DFT results

According to rev-vdW-DF2//r2SCAN+rVV10, the reaction Zr(CH3)3* + F* → Zr vacancy + ZrF(CH3)3(g) at a top Zr atom (originally bonded to 6 F) on β-ZrF4(100) (1.54 nm² cell) (remark: not checked against measurements) has an etch product desorption energy of 1.88 eV.
At the r2SCAN+rVV10 level, a free-standing (100) slab of tetragonal (P42/nmc) HfO2 with 8 cation layers (3.6 x 3.6 x 5.2 Å reference cell for hkl, uncovered surfaces) (remark: not checked against measurements) shows an energy of the parent bulk crystal relative to the bulk monoclinic (P21/c) phase of 127.8 meV per cation.
At the transition-state theory on HSE06-D3(BJ)//r2SCAN+rVV10 level, the reaction MoCl5 → MoCl4* + Cl* at a full inhibitor layer of aniline (bound by aniline + OH* → C6H6N* + H2O; 2.3 per nm²), less one molecule per cell, on monoclinic ZrO2(-111), hydroxylated (4.5 bridging OH per nm²) (1.33 nm² periodic slab, gas held at 10 Pa) (remark: not checked against measurements; the product can fall back, so it assumes a further step that takes 1 s; with estimated vibrations) shows a log10 of the net rate per site in s⁻¹ at 250 °C, ignoring competing reactions of -1.7, a log10 of the net rate per site in s⁻¹ at 400 °C, ignoring competing reactions of -1.3 and a log10 of the net rate per site in s⁻¹ at 550 °C, ignoring competing reactions of -1.0.
According to harmonic transition-state theory on optB88-vdW//rev-vdW-DF2, the loss of one F atom from adsorbed SiFI to the Ni/Si-terminated NiSi(111) surface, leaving SiI* and F* (remark: the same calculation in rev-vdW-DF2 missed its lab check on barriers) has a log10 kb (s⁻¹ per site, unit coverages) at 300 °C of -1.0.
According to PBE0-D3(BJ)//ωB97X-D3(BJ), the gas-phase dissociative ionization e⁻ + Si(NMe2)(OMe) → Si(NMe2) + OCH3⁺ (rearranged) + 2 e⁻ (remark: not checked against measurements) has a thermodynamic threshold (T = 0 K) of 11.69 eV.
At the hybrid DFT (HSE06) level, substitutional Cl at an inner N site in a freestanding MoSi2N4 monolayer (remark: not checked against measurements) shows a formation energy when neutral (from Cl2 gas and N2 gas) of 4.07 eV.
At the rev-vdW-DF2 level, SiCl4 adsorbate on a clean NiAl(110) substrate (coverage 1.08 × 10¹⁴ cm⁻², molecular state) (remark: the same calculation in r2SCAN+rVV10 missed its lab check; at best metastable, as a reacted form is lower in r2SCAN+rVV10) shows an E_ads (negative for stable adsorption) of -0.35 eV.
According to DFT (r2SCAN), the Σ3 (441)/(225) ATGB with a [1-10] tilt axis in bcc-Mo has a distance from the centre of the largest interstitial void to the nearest atomic nucleus of 2.13 Å.